AlCo2Ir in P4/mmm was studied in MS-PBEl, where its density of states N(E) averaged over approximately E_F ± 0.2 eV equals 1.019 states/eV per atom and its average v_F equals 2.868 10⁵ m/s. CuSn4 in P4/nbm was studied in PBEsol, where its formation energy per atom equals 0.0 eV atom⁻¹. Within r²SCAN+rVV10, the (010) surface of Rh4NiZn in C2/m (3.9 Å film) is found to have an electron work function of 4.3 eV. A neutral Al vacancy in CaIrGaAl in R3m (52-atom cell) was studied in mTASK, where its density of states N(E) averaged over approximately E_F ± 0.4 eV equals 0.341 states/eV per atom. A neutral Ni-on-Si antisite in Ni9ZnSi2 in P4/mmm (48-atom cell) was studied in r²SCAN+rVV10, where its density of states N(E) averaged over approximately E_F ± 0.4 eV equals 0.699 states/eV per atom, its degree of spin polarisation around E_F equals -49.74 %, its total spin moment per cell equals 12.06 μ_B and its largest local spin magnetic moment μ_spin equals 0.953 μ_B. Sn3AgAu3(10-11) in R-3 (12.9 Å film) was studied in LDA (remark: doubtful: it includes the strain energy of another functional's geometry), where its surface energy per unit area equals 0.8 J/m2. Within HSE06, a neutral Sb_i center in ordered InP0.25As0.5Sb0.25 in P-4m2 (32-atom cell, from the pure elements) (remark: doubtful: it includes the strain energy of another functional's geometry) is found to have a defect formation energy of 3.3 eV. A neutral V_Cd center (site 1 of 6) in Cd6S4SeTe in P3m1 (36-atom cell) was studied in LDA (remark: doubtful: the moment doesn't fit the electron count, so bands are partly filled on this k-mesh), where its total spin moment per cell equals 1.036 μ_B and its largest local spin magnetic moment μ_spin equals 0.235 μ_B. In substituting for Ga in SrAu2ZnGa in I-4m2 (1 in 5) was studied in WC (remark: doubtful: it includes the strain energy of another functional's geometry), where its ΔE_sub equals 0.2 eV. Within PBEsol, Al2ZnSc2(1 0 0) in P4/mbm (13.1 Å film) is found to have a surface energy per unit area of 1.6 J/m2. ordered Mg0.5Zn0.125Cd0.375Te in C2 was studied in r²SCAN+D3(BJ) (remark: doubtful: it includes the strain energy of another functional's geometry), where its MgZnTe2–MgCdTe2 mixing energy (I-42d endmembers as reference) equals 3.212 meV atom⁻¹. Within PBEsol, the (11-20) surface of CrTi2MoN4 in P3m1 (5.6 Å film) is found to have an electron work function of 3.7 eV. Within LDA, a (10-10) surface slab of CsBr (cesium bromide) (about 13 Å thick, with Tl for the outermost Cs) is found to have an electron affinity χ of 2.4 eV. A neutral Si_i center in V2LaSi2C in P4/mmm (24-atom cell, from the pure elements) was studied in MS1 (remark: doubtful: it includes the strain energy of another functional's geometry), where its defect formation energy equals 4.9 eV. Within LDA, the (001) surface of Pt6Pd5Ga in Immm (11.7 Å film) is found to have an electron work function of 5.5 eV. The (11-20) surface of ZrPd2O6 in P-31m (7.6 Å film) was studied in PBEsol, where its computed energy band gap equals 0.0 eV. Within HSE06+D3, ordered In0.5Al0.5Cl3 in C2 is found to have a cell length a of 6.229 Å, a lattice parameter b of 10.78 Å, a cell length c of 6.400 Å, a ρ of 2.892 g/cm3, a ⟨d_NN⟩ of 2.354 Å and a β (conventional cell) of 108.7 deg. The (001) surface of LiTiSi2O6 in C2/c (9.9 Å film) was studied in r²SCAN+D3(BJ), where its electron affinity χ equals 4.8 eV. Se3S5 in P1 was studied in rev-vdW-DF2, where its V/N equals 26 A^3/atom. Within PBEsol, a neutral Be-on-Nb antisite in Be12Nb in I4/mmm (52-atom cell, Nb-rich) is found to have a defect formation energy of 3.5 eV. AlV8(1 1 0) in I4/mmm (18.9 Å film) was studied in r2SCAN, where its electron work function equals 4.8 eV. Within PBEsol, WMnBaO6(11-20) in P312 (7.6 Å film) is found to have a largest local spin magnetic moment μ_spin of 2.523 μ_B. PtRh2V(1 0 0) in Ama2 (4.3 Å film) was studied in r2SCAN, where its ⟨d_NN⟩ equals 2.445 Å, its height difference between the highest and lowest nuclei in the film equals 2.263 Å and its minimum distance between any two atoms equals 2.404 Å. Within r2SCAN, TaTi2Hf3N6 in C2/m is found to have a cell length a of 5.424 Å, a lattice parameter b of 9.400 Å, a cell length c of 5.379 Å, a ρ of 11.52 g/cm3, a ⟨d_NN⟩ of 2.187 Å and a β (conventional cell) of 109.6 deg.